Simulation summary

Crystal, System, Theory, Remark, Energy of the bulk counterpart under the same strain above the strain-free bulk P21/c phase [meV per cation]
freestanding (100)-oriented tetragonal ZrO2 (P42/nmc) thin film with a thickness of 8 cation layers, "indexed on a 3.6 × 3.6 × 5.2 Å cell, at -1.5% biaxial strain, bare", PBEsol on r2SCAN+rVV10 geometries, not checked against measurements, 85.4
a free-standing (111) film of 5 cation layers cut from cubic P-43m HfO2, "at -3% biaxial strain, bare, held to its symmetry", LDA on r2SCAN+rVV10 geometries, not checked against measurements, 154.0
freestanding (110)-oriented tetragonal Hf0.5Zr0.5O2 (P42/nmc) thin film with a thickness of 6 cation layers, "indexed on a 3.6 × 3.6 × 5.2 Å cell, Hf and Zr in alternate planes, at +1.5% biaxial strain, bare, held to its symmetry", PBEsol on r2SCAN+rVV10 geometries, not checked against measurements, 130.2